First-principles data

formula & space group & functional & result \\
\hline
NiPdSi & P-62m & r²SCAN & calculated density 8.60 g/cm³; decomposition energy ΔEd (compound minus competing phases) 41 meV atom⁻¹; E_coh per atom 5.08 eV atom⁻¹; density of states at the Fermi energy 0.23 per eV per atom \\
PdCuH2 & P4/mmm & r²SCAN & volume 8 Å³/atom \\